First-principles data

ωB97X-D3(BJ) predicts that the gas-phase addition of H2S to WOCl4 to form W(OH)(SH)Cl4 has a charge on the tungsten centre in the product by Hirshfeld partitioning of 0.58 e.